Simulation summary

At the harmonic transition-state theory on r2SCAN+rVV10//rev-vdW-DF2 level, the reaction Zr(CH3O)(MeCp)2(CH3)* → Zr(CH3O)(MeCp)(CH3)* + (MeCp)* on Al-terminated D023-ZrAl3(110) (remark: the same calculation in rev-vdW-DF2 missed its lab check on barriers; the saddle is mainly another motion than the bond's breaking) shows a log10 of the forward rate constant in s⁻¹ (200 °C) of 3.8, a log10 of the forward rate constant in s⁻¹ (300 °C) of 5.5, a log10 of the forward rate constant in s⁻¹ (400 °C) of 6.6, a log10 of the backward rate constant in s⁻¹ (300 °C, per site at unit coverages) of -2.7 and a log10 of the reaction probability per collision from the gas (300 °C) of -2.7. According to r2SCAN on HSE06 geometries, the B_Si–S_O complex in α-quartz silicon dioxide (charge 0, spin 1/2, about C1 symmetry, nucleus: O with 2 Si at 1.61 Å, 3.19 Å from the atom with the most spin) (remark: in a test radical the isotropic part was over 25% off the all-electron value) has an isotropic ¹⁷O hyperfine coupling a of -7.59 MHz and an axial ¹⁷O hyperfine coupling b (A∥ = a + 2b) of -2.34 MHz. At the r2SCAN+rVV10 level, a Ga dangling bond (backed by three N) near the interface of Al2SiO5 on GaN(0001) (0.9 Å into the GaN from interface 1, the Ga face, (0001), of GaN against Al2SiO5, total charge 0, reaction: among the atoms of Ga• + H2, a step that breaks H-H and forms Ga-H) (remark: one path at one site in one model; a more direct path may be much lower; not checked against measurements) shows an energy of the transition state relative to the neutral dangling bond alone and H2 in the gas of 1.53 eV. According to PBEsol on r2SCAN geometries, Zr vacancy hopping in zirconium monocarbide (space group Fm-3m) (self-diffusion, rich conditions limited only by precipitation of the pure elements or spontaneous vacancies, not by secondary compounds) (remark: the same calculation in r2SCAN missed its lab check; a lower resting form isn't counted; diffusion in real samples may be far faster) has an activation energy of diffusion with equilibrium vacancies (Zr-rich) of 12.04 eV and an activation energy of diffusion with equilibrium vacancies (C-rich) of 11.07 eV. At the ωB97X-D3(BJ) (ωB97X-V for some structures) level, the product complex of the gas-phase ligand exchange MnCp2 + AlCl3 → MnCpCl + AlCpCl2 (sextet) (remark: a ground state's spin is unsure) shows an entropy at 298 K and 1 bar relative to the separated reactants of -163.2 J/(mol K). At the transition-state theory with Eckart tunneling on PW6B95-D3(BJ)//ωB97X-D3(BJ) level, the gas-phase protolysis GeCl4 + CH3C(O)OH → GeCl3OC(CH3)(O) + HCl (remark: the same calculation in ωB97M-V missed its lab check on rates) shows a log10 of the rate constant in cm³ molecule⁻¹ s⁻¹ (100 °C, high-pressure limit) of -23.8, a log10 of the rate constant in cm³ molecule⁻¹ s⁻¹ (200 °C, high-pressure limit) of -21.9, a log10 of the rate constant in cm³ molecule⁻¹ s⁻¹ (300 °C, high-pressure limit) of -20.6 and a log10 of the rate constant in cm³ molecule⁻¹ s⁻¹ (400 °C, high-pressure limit) of -19.6. At the HSE level, an O vacancy near the interface of monoclinic-phase ZrO2(001) on an amorphous SiO2 layer (within a-SiO2, 4.6 Å beyond interface 2, first shell of 2 Si) (remark: one site in one model; not converged with the cell's size; this method missed its lab check) shows a transition level above valence band of monoclinic ZrO2 (+2/0) of 2.22 eV, a transition level below conduction band of monoclinic ZrO2 (+2/0) of 2.99 eV, a transition level above valence band of amorphous SiO2 (+2/0) of 2.83 eV and a transition level below conduction band of amorphous SiO2 (+2/0) of 4.64 eV. At the HSE level, the N_O–V_Al complex in theta-aluminum oxide (charge -3, spin 1/2, on the Al site with 4 O at a mean 1.77 Å and the O site with 3 Al at a mean 1.83 Å, about Cs symmetry, nucleus: Al with 6 O at 1.84 to 1.97 Å, part of the defect, 3.87 Å from the atom with the most spin) (remark: the isotropic part lacks core polarization) shows an isotropic ²⁷Al hyperfine coupling a of -0.08 MHz and an axial ²⁷Al hyperfine coupling b (A∥ = a + 2b) of 0.39 MHz.